Computed values

formula & symmetry & functional & E$_{form}$ [eV atom⁻¹] \\
\hline
rhombohedral Zr$_3$Ni$_8$Pt & R3m & DFT (r2SCAN) & -0.50 \\
orthorhombic Ce$_2$NiPuS$_5$ & Cmc2$_1$ & DFT (r2SCAN) & -1.96 \\
orthorhombic LaPt$_5$Ga$_2$ & Immm & DFT (r2SCAN) & -0.85 \\
triclinic C$_{19}$H$_{11}$NO$_3$ & P$\bar{1}$ & r2SCAN+rVV10 & -0.12 \\
monoclinic Y$_6$SnSb$_5$ & C2/m & r2SCAN+rVV10 & -1.27 \\
rhombohedral Ti$_3$PtBe$_8$ & R3m & DFT (r2SCAN) & -0.41 \\
monoclinic Li$_4$CuOsO$_6$ & C2 & r2SCAN+U & -1.70 \\
monoclinic TaSe$_2$I$_2$ & C2/m & r2SCAN+rVV10 & -0.59 \\
tetragonal V$_2$FeNi & P4/mmm & DFT (r2SCAN) & -0.05 \\
tetragonal Ca$_2$Sb & P4/nmm & r2SCAN+rVV10 & -1.01 \\
orthorhombic CuCrZrS$_4$ & Imma & DFT (r2SCAN) & -1.24 \\
tetragonal LaNi$_2$GeP & I4mm & DFT (r2SCAN) & -0.89 \\
tetragonal WMnPd$_6$ & P4/mmm & DFT (r2SCAN) & -0.21 \\
monoclinic Y$_2$Co$_2$SnGeC & Cm & DFT (r2SCAN) & -0.52 \\
triclinic Ta$_6$S & P$\bar{1}$ & DFT (r2SCAN) & -0.32 \\
tetragonal Hf$_2$NiZn & P4/mmm & DFT (r2SCAN) & -0.28 \\
hexagonal YZnGa & P6$_3$mc & DFT (r2SCAN) & -0.68 \\
hexagonal La$_6$CuIn$_2$ & P$\bar{6}$2m & DFT (r2SCAN) & -0.34 \\
Nb3Ir2Pt & P4/mmm & DFT (r2SCAN) & -0.63 \\
La2Mg4PdCu & Amm2 & DFT (r2SCAN) & -0.36 \\
monoclinic AgZn$_3$Al$_4$ & C2/m & DFT (r2SCAN) & 0.04 \\
tetragonal K$_4$SnS$_4$ & P4$_2$/nmc & r2SCAN+rVV10 & -1.24 \\
rhombohedral Rb$_3$NaNp$_3$S$_8$ & R$\bar{3}$m & r2SCAN+rVV10 & -1.72 \\
hexagonal La$_3$MnAl$_3$Si$_2$ & P$\bar{6}$2m & DFT (r2SCAN) & -0.59 \\
tetragonal CsRb$_2$CuCl$_5$ & I422 & r2SCAN+U+rVV10 & -1.77 \\
triclinic LaCuFeO$_4$(O$_2$) & P1 & r2SCAN+U & -1.62 \\
orthorhombic Sc$_2$ZrNi$_4$Si$_4$ & Immm & DFT (r2SCAN) & -0.88 \\
C18H9BO3 & C2/c & r2SCAN+rVV10 & -0.10 \\
orthorhombic Ti$_3$Ge & Cmcm & DFT (r2SCAN) & -0.46 \\
tetragonal Sc$_3$Cu$_2$Ag & P4/mmm & DFT (r2SCAN) & -0.27 \\
cubic K$_3$Cd$_4$F$_{12}$ & Im$\bar{3}$ & DFT (r2SCAN) & -2.52 \\
Sr4Zr3TiO12 & P-1 & DFT (r2SCAN) & -3.54 \\